DFT results

With hybrid DFT (HSE06), we obtain for Al_In + F near the interface of amorphous HfO₂ on amorphous In₂O₃ (within non-crystalline In₂O₃, 3.0 Å from interface no. 1) (remark: one site in one model; a metastable level; the glass itself may hold the carrier; includes a wider rearrangement of the stack; this method missed its lab check) a (0/-1) charge transition level above the a-In₂O₃ VBM of 0.86 eV.